DFT results

Re(0001) with 1.0 Br per nm² on its terrace, etch step *ReBr2 + *Br → ReBr3(g) (the Re is an adatom, and takes Br from the terrace), 1.05 nm² cell / RPBE//r2SCAN+rVV10 (remark: not checked against measurements; the open-shell product is less sure) / overall barrier (largest rise from any state to a later one, desorption included): 4.88 eV